We ran rev-vdW-DF2 on Pd lattice-matched in-plane to an W(100) substrate (remark: the same calculation in r2SCAN+rVV10 missed its lab check on wetting) and found that its energy per atom to add ML 1, referenced to strain-free bulk metal (negative if wetting) is -1.13 eV, its energy per atom to add ML 2, referenced to strain-free bulk metal is -0.27 eV, its energy per atom to add ML 3, referenced to strain-free bulk metal is 0.23 eV, its change in surface energy on adding the first monolayer, relative to the bulk metal is -1.81 J m⁻², its mean adatom binding energy in the first ML, gas-phase atom reference (positive = bound) is 5.16 eV and its first-monolayer subsurface energy relative to the surface overlayer, per atom (negative if burial is favoured) is 2.36 eV.